- a-InGaZnO4 cooled at a rate of 3 × 10¹² K/s, O atom (bonded to 1 Ga and 2 Zn; 2.87 Å from the defect) at an O vacancy holding one H (charge +1; as H on metal; the missing O was bonded to 1 Ga and 3 Zn; nearest metals Ga at 1.8 Å, Zn at 1.9 Å, Zn at 2.9 Å, Zn at 3.1 Å and Ga at 3.3 Å): LAK on r²SCAN geometries (remark: such values missed their lab check; a learned potential made the glass; includes a lasting rearrangement of the glass) quadrupole coupling C_Q of ¹⁷O 4.89 MHz
- adsorbed CH3CCH3 on W(110): RPBE//rev-vdW-DF2 (remark: the same calculation in rev-vdW-DF2 missed its lab check) formation energy (against CH4(g) and H2(g)) 2.79 eV
- alpha-quartz SiO2 (space group P3221), C on Si's site next to S on O's site, charge 0, atom: S with 1 C at 1.86 Å and 1 Si at 2.09 Å, part of the defect: r²SCAN ΔSCF (remark: such values missed their lab check, which had only other elements) core-level S 2p binding-energy shift (relative to S on O's site at charge 0) 0.16 eV, initial-state part of the S 2p shift (relative to S on O's site at charge 0) 0.34 eV, final-state (screening) part of the S 2p shift (relative to S on O's site at charge 0) -0.18 eV
- hydroxylated monoclinic HfO2(001) with 7.6×10¹⁴ bridging OH/cm², after adsorbing 3.8×10¹⁴ HCl/cm², 1.05 nm² cell: r²SCAN+rVV10 (remark: from a provisional projection) mean ICOHP of the intact back bonds to Hf before the modification (surface O bonded to 1 H of the added atoms) -6.67 eV, mean ICOHP of the intact back bonds to Hf after the modification (surface O bonded to 1 H of the added atoms) -4.95 eV
- an O vacancy near the interface of amorphous ZrO2 on amorphous SiO2, 2.7 Å into the amorphous ZrO2 from interface 1, total charge +1, reaction: H in the O vacancy → the vacancy + H on a nearby anion: r²SCAN + harmonic transition-state theory (remark: one path at one site in one model; the products have a lower arrangement; only H's modes are counted; no tunnelling; not checked against measurements) kinetic isotope effect on the reverse rate, hydrogen over deuterium (at 125 °C) 1.7, kinetic isotope effect on the reverse rate, hydrogen over deuterium (at 400 °C) 1.5
- gas-phase reaction Al(CH3CH(CH3)O)(CH3)2 + Si(OCH3)(OSiH3)3 → Al(CH3CH(CH3)O)(CH3O)(CH3) + Si(CH3)(OSiH3)3, second reactant: a molecular model of a methoxy group; surface modeled: silica: transition-state theory with Eckart tunneling on ωB97M-V//ωB97X-D3(BJ) (remark: not checked against measurements) log10 of the reaction probability per collision (100 °C, high-pressure limit) -12.8, log10 of the reaction probability per collision (200 °C, high-pressure limit) -12.2, log10 of the reaction probability per collision (300 °C, high-pressure limit) -11.7, log10 of the reaction probability per collision (400 °C, high-pressure limit) -11.3
- amorphous phase of In-Ga-Zn-O with 2:1:2 cation stoichiometry, nearest metal to an H on metal at an O vacancy holding one H (charge +1): HSE06 ΔSCF on r²SCAN geometries (remark: not checked against measurements; a learned potential made the glass; some sites include a lasting rearrangement of the glass) scatter (1σ) of the core-level Zn 2p binding-energy shift (over 4 sites where that is Zn) 0.29 eV
- NF3 adsorbed on Cl-terminated Ge(100)-(2×1) with one Cl per dimer atom, coverage 0.78 per nm², reacted: split into NF2 (on Ge) and F (on Ge), 1 F-N bond opened: RPBE-D3//r²SCAN+rVV10 (remark: not checked against measurements; other products may be lower) reactive adsorption energy from the gas (negative if exothermic) -0.72 eV